Crystal & Case & Method & Remark & E$_{t}$ − E$_{V}$ (+1/-1, ML MoS$_{2}$) [eV] & Transition level below conduction band of monolayer MoS2 (+1/-1) [eV] & E(+1/-1) − E$_{V}$, with E$_{V}$ of amorphous HfO$_{2}$ [eV] & Trap depth below the conduction band of amorphous HfO$_{2}$, +1/-1 transition [eV] \\
\hline
interstitially incorporated H close to where an amorphous HfO$_{2}$ film meets a single layer of MoS$_{2}$ & d = 5.9 Å from interface 2 into a-HfO$_{2}$, bonding: 1 O (q = +1), 2 Hf (q = -1) & HSE06+D3(BJ) & one site in one model; one charge is only metastable; not converged with the cell's size; this method missed its lab check & 3.26 & -1.14 & 4.13 & 1.43 \\